DFT results

At the HSE06 level, interstitial H (charge 0; as H on metal; nearest metals Zn at 1.7 Å, Zn at 1.8 Å, In at 2.8 Å, Zn at 2.9 Å and Zn at 3.3 Å) in amorphous In-Zn oxide (In:Zn = 1:2) (remark: not checked against measurements; a learned potential made the glass; the structure isn't a minimum in HSE06) shows an energy relative to the mean of the two neighbouring charge states (positive if this form is never stable, counting only the hydride at -1) of 2.36 eV.